formula, space group, method, result
Ag3Au4Al, P4/mmm, r2SCAN meta-GGA, "electrons per atom (filled shells, Ag 4d) 9.9; band centre from the Fermi level (filled shells, Ag 4d) -4.60 eV; electrons per atom (filled shells, Au 5d) 9.7; band centre from the Fermi level (filled shells, Au 5d) -4.84 eV; electrons per atom (filled shells, Al 3p) 2.5; band centre from the Fermi level (filled shells, Al 3p) -5.17 eV"
AuGeSe, Pca21, r2SCAN meta-GGA, formation energy -0.1 eV per atom
C6H4N2O7U, P212121, r2SCAN+rVV10, formation energy -1.1 eV per atom
Cs2SiOS2, P-1, HSE06 hybrid DFT, theoretical band gap 4.5 eV